In the lab, Mg0.5Zn0.5O (alloy) shows a band gap of 4.5 eV (film).
Task: estimate the hybrid DFT (HSE06) result for MgO2Zn (R-3m).
Answer: calculated band gap 4.5 eV

Task: estimate the DFT (r2SCAN) result for a Ni7PdSi8(-111) slab (P-1) (non-spin-polarized).
Answer: work function Φ 4.6 eV

Task: estimate the hybrid DFT (HSE06) result for BaZr(BO3)2 (R-3c).
Answer: HSE06 lattice thermal conductivity in the a direction at 300 K from the phonon BTE 2.43 W m-1 K-1, κL along b at 300 K (BTE, HSE06) 2.43 W m-1 K-1, κL,c (300 K, BTE, HSE06) 1.88 W m-1 K-1, phonon mean free path at 50% cumulative lattice thermal conductivity at 300 K (BTE, HSE06) 7.7 nm, Tr(κL)/3 of the isotope-pure crystal at 300 K from the phonon Boltzmann equation with HSE06 2.28 W m-1 K-1 and relative weight of the four-phonon channel in the scattering of phonons that carry heat, from HSE06-based Boltzmann transport at 300 K 25.5 %

Task: estimate the DFT (r2SCAN) result for Fe5Ga3Ge2 (P4/mmm).
Answer: calculated density 7.83 g cm⁻³, E_hull (compound itself excluded from the hull) 176 meV per atom, cohesive energy 3.88 eV per atom and N(EF) 0.40 per eV per atom

Q: What does r²SCAN+rVV10, from the optical spectrum give for In4SbTe3 (Pm-3m)?
A: The Drude plasma frequency is 6.16 eV.

Task: estimate the DFT (r2SCAN) result for the (101) surface of KInSe2 (I-42d).
Answer: surface formation energy 0.3 J m⁻²

Q: What does Boltzmann equation in PET-MAD, on a structure that the potential relaxed and DFT didn't give for Ge3NaP3 (Pmc21) (temperature: 300)?
A: The mean LTC at 300 K (phonon Boltzmann equation, machine-learned force field) is 3.95 W m-1 K-1, the κph at 300 K along the most thermally conductive direction, from the BTE using a machine learning potential (MLP) is 9.09 W m-1 K-1, the Boltzmann-transport lattice thermal conductivity κl along the poorest-conducting direction at 300 K from a machine-learned force field is 0.83 W m-1 K-1, the highest-to-lowest directional ratio of lattice thermal conductivity κl at 300 K obtained by solving the BTE with a machine learning potential (MLP) is 11.00, the κL,avg (300 K, isotopically pure, BTE, MLIP) is 4.10 W m-1 K-1 and the phonon ⟨Γ/ω⟩ at 300 K (MLIP, BTE) is 1.23 %.

Q: What does HSE06, on the structure from r²SCAN+U, of the electrons alone, at long wavelengths give for copper chromate (Cmcm)?
A: The birefringence magnitude is 0.255 and the refractive index n is 2.090.

Q: What does DFT (r2SCAN) give for a Hg3S2Se(33-1) slab (Cc)?
A: The surface formation energy is 0.2 J m⁻².

Task: estimate the r²SCAN+U result for tetragonal Ba2Cu3O6Y (remark: without LO-TO splitting).
Answer: ω_max(Γ) 632 1/cm

Task: estimate the hybrid DFT (HSE06) result for Sc3Al5O12 (Ia-3d).
Answer: calculated lowest direct bandgap 5.87 eV

Q: What does G₀W₀@r²SCAN, with spin-orbit coupling where it matters, averaged at 300 K, over all directions give for Mg5S4Se (R-3m)?
A: The average electron effective mass me* from G0W0 is 0.337 m_0.

Q: What does DFT (r2SCAN) give for a Fe3Ni2(105) slab (P4/mmm)?
A: The work function Φ is 4.9 eV.

Q: What does hybrid DFT (HSE06) give for GeO5SrZr (C2/c)?
A: The calculated band gap is 5.5 eV.

Task: estimate the hybrid DFT (HSE06) result for rock-salt germanium monotelluride.
Answer: HSE06 Fermi surface complexity factor for electrons 5.6, smallest principal electron effective mass (HSE06) 0.09 m_0, HSE06 conduction-band effective mass in the heavy-mass direction 0.09 m_0, minimum vertical separation between the two lowest conduction bands near the CBM (HSE06) 0.15 eV, assured Fermi surface complexity factor for electrons from HSE06 5.6 and assured electron DOS mass mde calculated with the HSE06 hybrid functional 0.29 m_0

Task: estimate the DFT (r2SCAN) result for a Hf5K4O12(10-11) slab (P-3m1).
Answer: ionisation energy 4.9 eV

Task: estimate the r²SCAN+DMFT at 600 K with a U on the anions, paramagnetic, from the conductivity under 0.5 eV result for lead nickelate (R3c) (double counting: following, bands: r2scan, kelvin: 600, wavelength: 5000).
Answer: DMFT plasma energy from the partial conductivity sum rule with a cutoff of 0.5 eV 0.79 eV

Q: What does DFT (r2SCAN) give for an Al2CoHf(112) slab (Cmcm) (non-spin-polarized)?
A: The surface formation energy is 2.1 J m⁻².

Q: What does r²SCANh give for BeP2Si (I-42d)?
A: The calculated lowest direct bandgap is 1.93 eV, the calculated density is 2.47 g cm⁻³ and the E_hull (compound itself excluded from the hull) is -156 meV per atom.

Task: estimate the r²SCANh, of the electrons alone, at long wavelengths result for Ge(SeO3)2 (P21/c).
Answer: birefringence magnitude 0.113 and refractive index n 1.787

Q: What does DFT (r2SCAN) give for Lu6O12W (R-3)?
A: The TDDFT absorption depth at 30.4 nm is 6.4 nm, the TDDFT absorption depth at 58.4 nm is 10.9 nm, the TDDFT reflectance at 30.4 nm is 5.32 % and the TDDFT reflectance at 58.4 nm is 4.6 %.

Q: What does r²SCAN, with HSE06's ε∞ give for orthorhombic gadolinium aluminate?
A: The highest zone-centre vibrational frequency including the LO shift is 753 1/cm and the static birefringence Δn(0) is 0.162.

Task: estimate the DFT (r2SCAN) result for Tm2Ru (I4/mcm).
Answer: bulk modulus 87 GPa

Task: estimate the r²SCAN+rVV10 result for AuCuSiTe4Zn (I-4).
Answer: atomic volume 27 Å³/atom

Q: What does DFT-PBEsol give for an O7Sb3V(112) slab (P-1) (remark: perhaps lowered by a distortion)?
A: The surface formation energy is 0.3 J m⁻².

Q: What does Boltzmann equation in r²SCAN+U, with Gd's mass set to 61.5 give for Gd2TiO5 (Pnma) (temperature: 300, mass of: Gd, mass: 61.5) (remark: without scattering by spins)?
A: The κph along b (300 K, Peierls–Boltzmann equation, r²SCAN+U, mass substitution on one element) is 11.27 W m-1 K-1 and the c-axis lattice thermal conductivity at 300 K from the Boltzmann transport equation in r2SCAN+U with the atomic mass of one element modified is 6.20 W m-1 K-1.

Task: estimate the DFT (r2SCAN) result for a Cu2Ge2Y(112) slab (I4/mmm).
Answer: work function Φ 4.3 eV

Q: What does DFT (r2SCAN) give for Na2CuIn3 (Cm)?
A: The atomic volume is 24 Å³/atom.

Measurements on Mg2GeO4 (olivine, Pnma) find a density of 4.018 g/cm³ (298 K). Measurements on Mg2GeO4 (spinel, Fd-3m) find an optical gap of 5.1 eV (film, spectroscopic ellipsometry).
Q: What does r²SCAN0 give for Mg2GeO4 (Cmc21)?
A: The calculated lowest direct bandgap is 6.96 eV, the calculated density is 4.80 g cm⁻³ and the E_hull (compound itself excluded from the hull) is 122 meV per atom.

Task: estimate the r²SCAN+rVV10 result for NTaW (P4/nmm).
Answer: G 196 GPa and E 495 GPa

Task: estimate the HSE06 with independent particles, at long wavelengths result for Ba3O6Se (R-3).
Answer: HSE06 independent-particle birefringence in the long-wavelength limit 0.011 and n(0) (HSE06, IPA) 1.91

Task: estimate the r²SCAN+U result for Bi5Fe2O12 (C2/m).
Answer: atomic volume 14 Å³/atom